Simulation summary

Crystal  Space group  Method  Lowest optical-branch frequency at the BZ center (negative for an imaginary mode) [cm^-1]
ZnCd2Sc  Fm-3m  PBEsol  109.7